{"formula": "orthorhombic OsOCl₂", "sg": "Immm", "case": "isolated sheet, N = 2 layers", "xc": "rev-vdW-DF2", "energy of cleavage [J/m2]": 0.3}
{"formula": "BaSrTl4O4", "sg": "P2/m", "xc": "r2SCAN+D4", "CBM effective mass [m0]": 0.32}
{"formula": "orthorhombic MgAgLa₄HgSn", "sg": "Pmmm", "xc": "DFT-r2SCAN", "remark": "doubtful: the cell and its end members may not have kept one structure", "enthalpy of mixing ΔH_mix from the Pmmm end members Mg₂La₄HgSn and Ag₂La₄HgSn [meV per atom]": 17.04}
{"formula": "tetragonal Ba₂Nb₅O₉", "sg": "P4/mmm", "case": "sodium replacing barium, 1 in every 4 substituted", "xc": "HSEsol", "N(E) within ~0.4 eV of EF [states/eV per atom]": 0.113}